{"formula": "monoclinic HfO2", "case": "Y_Hf–Cu_i, lowest formation energy configuration for each q", "xc": "HSE06", "remark": "the supercell may bias an open shell's anisotropy; not checked against measurements", "lowest principal value of the elastic dipole (positive if it expands the crystal) (charge +1, Fermi level at the valence band top) [eV]": 10.3, "middle principal value of the elastic dipole (positive if it expands the crystal) (charge +1, Fermi level at the valence band top) [eV]": 16.1, "highest principal value of the elastic dipole (positive if it expands the crystal) (charge +1, Fermi level at the valence band top) [eV]": 24.0}
{"formula": "α-Al2O3", "sg": "R-3c", "case": "interstitial Fe, in its lowest form at each charge", "xc": "HSE06", "remark": "the spin is unsure; not checked against measurements", "lowest principal value of the elastic dipole (positive if it expands the crystal) (charge +2, Fermi level at the valence band top) [eV]": 5.9, "middle principal value of the elastic dipole (positive if it expands the crystal) (charge +2, Fermi level at the valence band top) [eV]": 5.9, "highest principal value of the elastic dipole (positive if it expands the crystal) (charge +2, Fermi level at the valence band top) [eV]": 33.8}
{"formula": "wurtzite AlN", "sg": "P63mc", "case": "Hf on Al's site next to Y on Al's site, in its lowest form at each charge", "xc": "r2SCAN", "remark": "not checked against measurements", "lowest principal value of the elastic dipole (positive if it expands the crystal) (charge +1, Fermi level at the valence band top) [eV]": 25.3, "middle principal value of the elastic dipole (positive if it expands the crystal) (charge +1, Fermi level at the valence band top) [eV]": 27.4, "highest principal value of the elastic dipole (positive if it expands the crystal) (charge +1, Fermi level at the valence band top) [eV]": 27.7}
{"formula": "zircon-type HfSiO4", "case": "Al_Si–H_i, lowest formation energy configuration for each q", "xc": "r2SCAN", "remark": "not checked against measurements", "lowest principal value of the elastic dipole (positive if it expands the crystal) (charge 0) [eV]": 4.1, "middle principal value of the elastic dipole (positive if it expands the crystal) (charge 0) [eV]": 9.4, "highest principal value of the elastic dipole (positive if it expands the crystal) (charge 0) [eV]": 12.9}
{"formula": "diamond-cubic Ge", "sg": "Fd-3m", "case": "Al on Ge's site next to interstitial H, in its lowest form at each charge", "xc": "DD-r²SCAN", "lowest principal value of the elastic dipole (positive if it expands the crystal) (charge 0) [eV]": 4.9, "middle principal value of the elastic dipole (positive if it expands the crystal) (charge 0) [eV]": 5.0, "highest principal value of the elastic dipole (positive if it expands the crystal) (charge 0) [eV]": 6.9}
{"formula": "monoclinic ZrO2", "sg": "P21/c", "case": "La on Zr's site next to Ti on Zr's site, in its lowest form at each charge", "xc": "DD-r²SCAN", "remark": "the supercell may bias an open shell's anisotropy; not checked against measurements", "lowest principal value of the elastic dipole (positive if it expands the crystal) (charge -2, Fermi level at the valence band top) [eV]": 9.9, "middle principal value of the elastic dipole (positive if it expands the crystal) (charge -2, Fermi level at the valence band top) [eV]": 14.1, "highest principal value of the elastic dipole (positive if it expands the crystal) (charge -2, Fermi level at the valence band top) [eV]": 26.7}
{"formula": "CuAu-I ordered InGaAs2", "sg": "P-4m2", "case": "Fe on Ga's site, an ordered alloy, in its lowest form at each charge", "xc": "HSE06", "remark": "not checked against measurements", "lowest principal value of the elastic dipole (positive if it expands the crystal) (charge -1, Fermi level at the valence band top) [eV]": -0.1, "middle principal value of the elastic dipole (positive if it expands the crystal) (charge -1, Fermi level at the valence band top) [eV]": -0.1, "highest principal value of the elastic dipole (positive if it expands the crystal) (charge -1, Fermi level at the valence band top) [eV]": 0.9}
{"formula": "α-quartz SiO2", "sg": "P3221", "case": "B on Si's site next to S on O's site, in its lowest form at each charge", "xc": "r2SCAN", "remark": "not checked against measurements", "lowest principal value of the elastic dipole (positive if it expands the crystal) (charge -1, Fermi level at the valence band top) [eV]": -2.3, "middle principal value of the elastic dipole (positive if it expands the crystal) (charge -1, Fermi level at the valence band top) [eV]": -1.2, "highest principal value of the elastic dipole (positive if it expands the crystal) (charge -1, Fermi level at the valence band top) [eV]": 8.6}
{"formula": "hexagonal GaN", "case": "Be_Ga–Fe_Ga, lowest formation energy configuration for each q", "xc": "HSE06", "remark": "not checked against measurements", "lowest principal value of the elastic dipole (positive if it expands the crystal) (charge +1, Fermi level at the valence band top) [eV]": -10.0, "middle principal value of the elastic dipole (positive if it expands the crystal) (charge +1, Fermi level at the valence band top) [eV]": -6.0, "highest principal value of the elastic dipole (positive if it expands the crystal) (charge +1, Fermi level at the valence band top) [eV]": -3.0}
{"formula": "zinc-blende InP", "sg": "F-43m", "case": "Si on In's site next to a vacancy of P, in its lowest form at each charge", "xc": "HSE06", "lowest principal value of the elastic dipole (positive if it expands the crystal) (charge +1, Fermi level at the valence band top) [eV]": -17.1, "middle principal value of the elastic dipole (positive if it expands the crystal) (charge +1, Fermi level at the valence band top) [eV]": -10.2, "highest principal value of the elastic dipole (positive if it expands the crystal) (charge +1, Fermi level at the valence band top) [eV]": -0.9}
{"formula": "diamond cubic Si", "sg": "Fd-3m", "case": "Au on Si's site next to S on Si's site, in its lowest form at each charge", "xc": "HSE06", "remark": "the spin is unsure", "lowest principal value of the elastic dipole (positive if it expands the crystal) (charge +1, Fermi level at the valence band top) [eV]": -0.8, "middle principal value of the elastic dipole (positive if it expands the crystal) (charge +1, Fermi level at the valence band top) [eV]": -0.8, "highest principal value of the elastic dipole (positive if it expands the crystal) (charge +1, Fermi level at the valence band top) [eV]": 7.6}
{"formula": "4H-SiC", "sg": "P63mc, No. 186", "case": "Re_Si defect, lowest formation energy configuration for each q", "xc": "DD-r²SCAN", "remark": "not checked against measurements", "lowest principal value of the elastic dipole (positive if it expands the crystal) (charge +1, Fermi level at the valence band top) [eV]": 4.1, "middle principal value of the elastic dipole (positive if it expands the crystal) (charge +1, Fermi level at the valence band top) [eV]": 11.3, "highest principal value of the elastic dipole (positive if it expands the crystal) (charge +1, Fermi level at the valence band top) [eV]": 11.3}
{"formula": "cuprite Cu2O", "case": "Zn_Cu–V_O, lowest formation energy configuration for each q", "xc": "HSE06", "remark": "the supercell may bias an open shell's anisotropy; not checked against measurements", "lowest principal value of the elastic dipole (positive if it expands the crystal) (charge 0) [eV]": -10.3, "middle principal value of the elastic dipole (positive if it expands the crystal) (charge 0) [eV]": -10.1, "highest principal value of the elastic dipole (positive if it expands the crystal) (charge 0) [eV]": -9.2}
{"formula": "B1 MgO", "case": "S_i defect, lowest-energy structure on the migration pathway", "xc": "r2SCAN", "remark": "a rival form or path lies close; not checked against measurements", "lowest principal value of the elastic dipole (positive if it expands the crystal) (charge +2, Fermi level at the valence band top) [eV]": 19.0, "middle principal value of the elastic dipole (positive if it expands the crystal) (charge +2, Fermi level at the valence band top) [eV]": 35.0, "highest principal value of the elastic dipole (positive if it expands the crystal) (charge +2, Fermi level at the valence band top) [eV]": 39.9}
{"formula": "cubic Y2O3", "case": "Al_Y–Al_Y, lowest formation energy configuration for each q", "xc": "DD-r²SCAN", "remark": "not checked against measurements", "lowest principal value of the elastic dipole (positive if it expands the crystal) (charge 0) [eV]": -32.9, "middle principal value of the elastic dipole (positive if it expands the crystal) (charge 0) [eV]": -26.9, "highest principal value of the elastic dipole (positive if it expands the crystal) (charge 0) [eV]": -16.2}
{"formula": "rhombohedral perovskite LaAlO3", "case": "Co_Al defect, lowest formation energy configuration for each q", "xc": "DD-r²SCAN", "remark": "rough, as the host's stress is far from linear; the supercell may bias an open shell's anisotropy; not checked against measurements", "lowest principal value of the elastic dipole (positive if it expands the crystal) (charge -1, Fermi level at the valence band top) [eV]": 10.5, "middle principal value of the elastic dipole (positive if it expands the crystal) (charge -1, Fermi level at the valence band top) [eV]": 12.7, "highest principal value of the elastic dipole (positive if it expands the crystal) (charge -1, Fermi level at the valence band top) [eV]": 12.7}
{"formula": "zinc blende ZnS", "case": "Ni_Zn defect, lowest formation energy configuration for each q", "xc": "HSE06", "remark": "not checked against measurements", "lowest principal value of the elastic dipole (positive if it expands the crystal) (charge -1, Fermi level at the valence band top) [eV]": -3.3, "middle principal value of the elastic dipole (positive if it expands the crystal) (charge -1, Fermi level at the valence band top) [eV]": -1.5, "highest principal value of the elastic dipole (positive if it expands the crystal) (charge -1, Fermi level at the valence band top) [eV]": -1.5}
{"formula": "β-Si3N4", "case": "Ge_Si–V_N, lowest formation energy configuration for each q", "xc": "r2SCAN", "remark": "not checked against measurements", "lowest principal value of the elastic dipole (positive if it expands the crystal) (charge -1, Fermi level at the valence band top) [eV]": -9.7, "middle principal value of the elastic dipole (positive if it expands the crystal) (charge -1, Fermi level at the valence band top) [eV]": -0.9, "highest principal value of the elastic dipole (positive if it expands the crystal) (charge -1, Fermi level at the valence band top) [eV]": 16.9}
{"formula": "cubic Sc2O3", "sg": "Ia-3, No. 206", "case": "Ag_i defect, lowest-energy structure on the migration pathway", "xc": "PBEsol", "remark": "a rival form or path lies close; not checked against measurements", "lowest principal value of the elastic dipole (positive if it expands the crystal) (charge +1, Fermi level at the valence band top) [eV]": 13.6, "middle principal value of the elastic dipole (positive if it expands the crystal) (charge +1, Fermi level at the valence band top) [eV]": 16.9, "highest principal value of the elastic dipole (positive if it expands the crystal) (charge +1, Fermi level at the valence band top) [eV]": 16.9}
{"formula": "cubic GaAs", "case": "Cu_Ga–N_As, lowest formation energy configuration for each q", "xc": "r2SCAN", "remark": "the spin is unsure", "lowest principal value of the elastic dipole (positive if it expands the crystal) (charge 0) [eV]": -18.2, "middle principal value of the elastic dipole (positive if it expands the crystal) (charge 0) [eV]": -18.2, "highest principal value of the elastic dipole (positive if it expands the crystal) (charge 0) [eV]": -9.8}
{"formula": "tetragonal rutile SnO2", "case": "Ga_Sn–Ta_Sn, lowest formation energy configuration for each q", "xc": "HSEsol", "remark": "not checked against measurements", "lowest principal value of the elastic dipole (positive if it expands the crystal) (charge 0) [eV]": -12.5, "middle principal value of the elastic dipole (positive if it expands the crystal) (charge 0) [eV]": -10.6, "highest principal value of the elastic dipole (positive if it expands the crystal) (charge 0) [eV]": -5.6}
{"formula": "β-Ga2O3", "case": "Ca_Ga–Fe_Ga, lowest formation energy configuration for each q", "xc": "r2SCAN", "remark": "the supercell may bias an open shell's anisotropy; not checked against measurements", "lowest principal value of the elastic dipole (positive if it expands the crystal) (charge 0) [eV]": 9.0, "middle principal value of the elastic dipole (positive if it expands the crystal) (charge 0) [eV]": 13.3, "highest principal value of the elastic dipole (positive if it expands the crystal) (charge 0) [eV]": 14.4}
{"formula": "sphalerite-type CdTe", "case": "P_Te–V_Te, lowest-energy structure on the migration pathway", "xc": "HSE06", "remark": "not checked against measurements", "lowest principal value of the elastic dipole (positive if it expands the crystal) (charge +1, Fermi level at the valence band top) [eV]": 2.1, "middle principal value of the elastic dipole (positive if it expands the crystal) (charge +1, Fermi level at the valence band top) [eV]": 2.2, "highest principal value of the elastic dipole (positive if it expands the crystal) (charge +1, Fermi level at the valence band top) [eV]": 2.9}
{"formula": "sphalerite ZnTe", "case": "P_Te–V_Zn, lowest formation energy configuration for each q", "xc": "DD-r²SCAN", "remark": "the pair may not be bound; not checked against measurements", "lowest principal value of the elastic dipole (positive if it expands the crystal) (charge -3, Fermi level at the valence band top) [eV]": -9.8, "middle principal value of the elastic dipole (positive if it expands the crystal) (charge -3, Fermi level at the valence band top) [eV]": -9.8, "highest principal value of the elastic dipole (positive if it expands the crystal) (charge -3, Fermi level at the valence band top) [eV]": -8.6}